Compound  Space group  Case  Theory  Remark  Result
Y2AlGe2  P4/mbm  spin-orbit: if heavy  phonons alone in r²SCAN, at 300 K  -  phonon contribution to the electrical resistivity at 300 K at the r2SCAN level, with any spin-orbit coupling (SOC) correction included 56.49 uOhm cm; r2SCAN electron mean free path at 300 K, including any spin-orbit correction 4.9 nm
(0 0 1)-oriented SrLa2O4 surface  Pnma  -  DFT (r2SCAN)  -  surface energy γ 0.68 J m⁻²
Sc3VB8  P6/mmm  -  DFT (r2SCAN)  the magnetic order is undecided  maximum magnetic moment on an individual atom 0.38 μ_B; saturation magnetization 0.00 T; abs((N_↑ − N_↓)/(N_↑ + N_↓)) at EF 0.00 %; FM stabilisation energy against the most favourable competing order -1 meV per magnetic atom
GdFeCoNi3  Amm2  -  DFT (r2SCAN)  -  calculated density 8.92 g/cm³; energy above the convex hull of competing phases 96 meV atom⁻¹; cohesion energy 4.75 eV atom⁻¹; DOS at the Fermi level 0.62 per eV per atom